Within HSE06 on r²SCAN+rVV10 geometries, a 5-layer stack of WS2 in AbA BcB CaC BcB CbC stacking (stacking sequence read from the bottom up, capital letters denote anions) (remark: not checked against measurements) is found to have a valence band maximum relative to the vacuum above (at Γ) of -5.505 eV, a share of the valence band maximum on layer 1 from the bottom of 4 %, a share of the valence band maximum on layer 2 from the bottom of 25 %, a share of the valence band maximum on layer 3 from the bottom of 42 %, a share of the valence band maximum on layer 4 from the bottom of 24 % and a share of the valence band maximum on layer 5 from the bottom of 4 %.

Within r²SCAN+rVV10, a 5-layer stack of BN in Ab Ba Ab Ba Ab stacking (stacking sequence read from the bottom up, capital letters denote anions) (remark: not checked against measurements) is found to have a valence band maximum relative to the vacuum above (at 0.93 of the way from Γ to K) of -6.082 eV, a share of the valence band maximum on layer 1 from the bottom of 13 %, a share of the valence band maximum on layer 2 from the bottom of 24 %, a share of the valence band maximum on layer 3 from the bottom of 26 %, a share of the valence band maximum on layer 4 from the bottom of 24 % and a share of the valence band maximum on layer 5 from the bottom of 13 %.